Simulation summary

r2SCAN+rVV10 gives a (121)-oriented surface of intermetallic BaPd₂ [Imma] an electron work function of 3.08 eV.
r2SCAN predicts that the (001) surface of BaMg2Pb2 [I4/mmm] has an electron work function of 2.68 eV.
r2SCAN+rVV10 gives the (111) surface of YPdAs [P4/nmm] an electron work function of 3.90 eV.
r2SCAN gives the (100) surface of LiLa2Rh2 [P4/mbm] (another cut) an electron work function of 2.49 eV.
r2SCAN+rVV10 predicts that a (001)-oriented surface of thorium iridium germanide (ThIrGe₃) [Cmmm] has an electron work function of 3.11 eV.
r2SCAN+rVV10 gives a (10-12)-oriented surface of barium copper germanide (BaCuGe) [P6₃/mmc] an electron work function of 3.11 eV.
r2SCAN gives the (001) surface of CaYSi2 [Pmmn] an electron work function of 2.01 eV.
In the lab, TaB (Cmcm) shows a work function of 2.9 eV. PBE gives a (130)-oriented surface of tantalum boride (TaB) [Cmcm] an electron work function of 4.62 eV.
r2SCAN gives a (111)-oriented surface of MgAc₂SiAs [P4/nmm] an electron work function of 3.13 eV.
PBE gives a (10-11)-oriented surface of lithium barium nitride (LiBaN) [P6₃/mmc] an electron work function of 1.98 eV.
PBE gives a (0001)-oriented surface of intermetallic Pt₃In₂ [P6₃/mmc] an electron work function of 4.75 eV.
PBE gives a (110)-oriented surface of palladium copper antimonide (Pd₂CuSb) [Fm-3m] an electron work function of 4.70 eV.
r2SCAN+rVV10 predicts that a (100)-oriented surface of ruthenium titanium antimonide (Ru₂TiSb) [I4/mmm] has an electron work function of 4.26 eV.
r2SCAN+rVV10 predicts that a (211)-oriented surface of lanthanum palladium sulfide (LaPd₃S₄) [Pm-3n] has an electron work function of 4.88 eV.
r2SCAN gives a (100)-oriented surface of lithium copper antimonide (LiCuSb) [F-43m] an electron work function of 4.27 eV.
r2SCAN gives a (001)-oriented surface of hafnium gallium antimonide (HfGaSb) [I4/mmm] an electron work function of 4.86 eV.
r2SCAN predicts that a (110)-oriented surface of calcium rhodium boride (CaRh₂B₂) [Fddd] has an electron work function of 4.45 eV.
PBE predicts that a (0001)-oriented surface of intermetallic Ce₂Hf₄W₉Re₃ [P-3m1] has an electron work function of 2.63 eV.
r2SCAN+rVV10 predicts that the (100) surface of NbRh [Pmma] has an electron work function of 4.39 eV.
PBE predicts that a (010)-oriented surface of intermetallic La₂Au [Pnma] has an electron work function of 2.86 eV.
PBE predicts that the (0001) surface of MgPt7Ag [P312] has an electron work function of 5.50 eV.
PBE predicts that the (11-20) surface of Y2In [P63/mmc] has an electron work function of 3.36 eV.
PBE predicts that a (101)-oriented surface of intermetallic Ni₂Be [I4/mmm] (NSP calculation) has an electron work function of 4.63 eV.
LDA gives a (131)-oriented surface of intermetallic LiSrPd₄ [Cmmm] an electron work function of 4.16 eV.